Calculated properties

compound, space group, functional, result
AlCl₂CuI₂, C2, r2SCAN+rVV10 shifted to the HSE06 gap, optical absorption edge at 1 μm⁻¹ (direct transitions only) 4.42 eV; calculated absorption edge offset above Eg 0.28 eV; optical absorption edge at 10 μm⁻¹ (direct transitions only) 5.02 eV; direct absorption coefficient at 589 nm 0.00 per μm; maximum theoretical PV efficiency for a 0.5-micrometer-thick absorber (direct absorption only) 0.0 %
AlRhY₄Zn₂, R3̄m, DFT-r2SCAN, Y 4d PDOS at EF (states/eV/Y atom) 0.72; Rh 4d PDOS at EF (states/eV/Rh atom) 0.23; Zn 3d PDOS at EF (states/eV/Zn atom) 0.014; Al 3p PDOS at EF (states/eV/Al atom) 0.35